Calculated properties

reaction hfac* + O* → CF3C(O)CC(CF3)O* + OH* on Rh(111), hfac: hexafluoroacetylacetonate | optB88-vdW//rev-vdW-DF2 (remark: the same calculation in rev-vdW-DF2 missed its lab check) | activation energy Ea (reference: reactants adsorbed separately): 1.42 eV
the reaction Ti(CH3CH(CH2)CH3)(N(CH3)2)2Cl* + H* → Ti(N(CH3)2)2Cl* + CH3CH(CH3)CH3* on Al-terminated γ-TiAl(110) | RPBE//rev-vdW-DF2 | activation energy Ea (reference: reactants adsorbed separately): 0.72 eV
reaction Ni(EtCp)* + H* → Ni* + EtCpH* on Al/Ni-terminated NiAl(110), EtCpH: 1-ethylcyclopentadiene | rev-vdW-DF2 (remark: this method missed its lab check; only an estimate, as no saddle converged) | activation energy Ea (reference: reactants adsorbed separately): 2.07 eV
elementary step CH₂CHCHC* + O* → CHCHCHC* + OH* on Ru(10-11) | r2SCAN+rVV10//rev-vdW-DF2 (remark: the same calculation in rev-vdW-DF2 missed its lab check; a lower path, on which other bonds change too, may exist) | activation energy Ea (reference: reactants adsorbed separately): 1.64 eV
reaction Mo((CH3)3CN)2Cl2* + Zn(C2H5)* → Mo((CH3)3CN)2Cl* + Zn(C2H5)Cl* on Mo(110) | rev-vdW-DF2 (remark: this method missed its lab check; the barrier may be far too high, as the path may not begin at the reactant's lowest pose; only an estimate, as no saddle converged; a reactant or product has no intact minimum) | activation energy Ea (reference: reactants adsorbed separately): 0.68 eV
reaction H2O* + O* → 2 OH* on Si-terminated IrSi(011) (axes b < a < c) | rev-vdW-DF2 (remark: this method missed its lab check) | activation energy Ea (reference: reactants adsorbed separately): 0.02 eV
the reaction TiCpCl2* + AlH(CH3)2Cl* → TiHCpCl2* + Al(CH3)2Cl* on Al-terminated Al3Ti(110) | r2SCAN+rVV10//rev-vdW-DF2 (remark: the same calculation in rev-vdW-DF2 missed its lab check; may include the slab's own magnetism; a much lower path may exist) | activation energy Ea (reference: reactants adsorbed separately): 1.48 eV
chlorination of AlCl₂* to AlCl₃* by adsorbed scandocene chloride leaving Cp2Sc* on the Al/Sc-terminated (111) face of Al₃Sc | rev-vdW-DF2 (remark: this method missed its lab check) | activation energy Ea (reference: reactants adsorbed separately): 0.40 eV